Simulation summary

compound	symmetry	system	functional	ΔE_sub [eV]
CuAu3Mg	C2/c	Sn replacing Mg (SnMg), 1 in every 6 substituted	PBEsol	1.1